First-principles data

WC predicts that a (110)-oriented surface of alpha-tin (Fd-3m) (9.4 Å film, hydrogen-capped) has a CBM depth below vacuum of 4.02 eV.
DFT (r2SCAN) gives a two-dimensional structure of Sb4SeS5 (remark: doubtful) a CBM depth below vacuum of 4.77 eV.